Simulation summary

| crystal | symmetry | case | method | DOS within ~0.4 eV of E<sub>F</sub> [states/eV per atom] | net spin magnetisation per cell [Bohr magnetons] | highest spin moment of any atom [Bohr magnetons] |
|---|---|---|---|---|---|---|
| rhombohedral CrRu<sub>2</sub>Sn | R-3m | gallium replacing tin, 1/8 substitution | r2SCAN | 0.311 | 0.000 | 2.614 |